{"formula": "Ti3Ga", "sg": "I4/mmm", "xc": "r2SCAN", "states at the Fermi level per eV per atom of its element (Ti 3d)": 0.72, "states at the Fermi level per eV per atom of its element (Ga 4s)": 0.014, "states at the Fermi level per eV per atom of its element (Ga 4p)": 0.35}